Simulation summary

[r2SCAN] Ti2BS (space group R-3m): density ρ = 4.31 g/cm³, signed distance to the hull of all other phases (positive above) = 127 meV/atom, cohesive energy = 5.79 eV atom⁻¹, Fermi-level density of states = 0.39 per eV per atom
[PBE] ScSnS2Cl (space group Pnma): density ρ = 3.42 g/cm³, signed distance to the hull of all other phases (positive above) = 7 meV/atom, cohesive energy = 4.37 eV atom⁻¹